{"compound": "WF₆ adsorbate on monoclinic ZrO₂(001) bearing 7.5 bridging F per nm² from fluorination", "system": "adsorbed as the whole molecule, 0.93 per square nanometre", "method": "r2SCAN+rVV10", "shortest F-Zr bond length between adsorbate and surface [angstrom]": 2.24, "shortest W-O bond length between adsorbate and surface [angstrom]": 1.88, "largest change in tungsten-fluorine bond length on adsorption [angstrom]": 0.262}
{"compound": "HF adsorbed on Si-terminated ZrSi₂(021) (axes c < a < b)", "method": "rev-vdW-DF2", "minimum adsorbate–surface F–Zr distance [angstrom]": 2.41, "adsorbate F–H bond length [angstrom]": 1.02}